Calculated properties

RPBE on rescaled r2SCAN geometries predicts that a single H atom inserted into amorphous Ti<sub>42</sub>C<sub>17</sub>N<sub>41</sub> (single model, transition state limiting the easiest long-range path, neighbours N (1.30 Å), Ti (1.83 Å), Ti (2.10 Å), ZPE not included) (remark: not checked against measurements; for H in metallic glasses such barriers are mostly above the measured ones; a learned potential made the glass) has a permeation activation energy E<sub>P</sub> per atom with respect to H<sub>2</sub> gas of 1.22 eV and a diffusivity activation energy (E<sub>a</sub>) of 1.45 eV.